First-principles data

## InGaZnO4 (R3m) with Ce on 25% of the In sites (3.1×10²¹ cm⁻³), crystal with Ga and Zn in separate layers, periodic array of neutral dopants, at the undoped r2SCAN lattice, no spin-orbit coupling
LAK on r2SCAN geometries results
remark: not checked against measurements; dopant states pin the Fermi level, so the carrier count is an estimate
mean energy of the second-lowest majority-spin Ce f level in the conduction band (above the valence band edge): 4.43 eV
bottom of the second-lowest majority-spin Ce f level in the conduction band (above the valence band edge): 4.31 eV
top of the second-lowest majority-spin Ce f level in the conduction band (above the valence band edge): 4.48 eV
filling of the second-lowest majority-spin Ce f level in the conduction band: 0.0 %
share on Ce of the second-lowest majority-spin Ce f level in the conduction band: 83 %

## β-Ga2O3 (C2/m) with Ce on 8.33% of the Ga sites (3.2×10²¹ cm⁻³), periodic array of neutral dopants, site beside 6 O, at the undoped r2SCAN lattice, no spin-orbit coupling
LAK on r2SCAN geometries results
remark: not checked against measurements; dopant states pin the Fermi level, so the carrier count is an estimate; the valence band edge is ill-defined
mean energy of the second-lowest majority-spin Ce f level in the conduction band (above the valence band edge): 5.82 eV
bottom of the second-lowest majority-spin Ce f level in the conduction band (above the valence band edge): 5.22 eV
top of the second-lowest majority-spin Ce f level in the conduction band (above the valence band edge): 6.31 eV
filling of the second-lowest majority-spin Ce f level in the conduction band: 0.0 %
share on Ce of the second-lowest majority-spin Ce f level in the conduction band: 90 %